1. Mn3V2PtC2 [Cm]: MACE-MPA-0 (machine-learned potential) (remark: doubtful: the cell and its end members may not have kept one structure) formation energy referenced to the Immm phases of V5PtC2 and Mn5PtC2 14.17 meV atom⁻¹